DFT results

At the a fit to the RPA's screening (on r2SCAN's bands) level, Ba3Bi2O8 in R-3m shows an inverse range of the screening of 1.30 Å⁻¹.
At the r2SCAN level, the (20-21) facet of Ba3GaN3 in P63/m shows a surface energy of 0.53 J/m².
At the r2SCAN+rVV10 level, Sc2Al3 in Fdd2 shows a density of 2.97 g/cm³, an energy above competing phases of 57 meV/atom, a cohesive energy of 4.39 eV/atom and a states at Fermi level of 0.72 per eV per atom.
At the r2SCAN level, Co3Ir2 in C2/m shows a largest atomic moment of 2.09 μB, a magnetisation of 1.31 T, a size of the spin polarisation at Fermi level of 49 % and a lead of parallel spins over the best other order of 27 meV per magnetic atom.